Simulation summary

crystal, system, theory, shortest N–Rh bond length between adsorbate and surface [Å], d(N–H) in the adsorbate [Å]
adsorbed NH2 on Rh(211) with preadsorbed Cl at 5.6 atoms/nm², surface cell area 1.07 nm², rev-vdW-DF2, 2.02, 1.03